According to DFT (PBEsol), As_Sn in AuCu5Sn6 [R-3] (substituted fraction x = 1/12) has a substitution energy of 0.4 eV.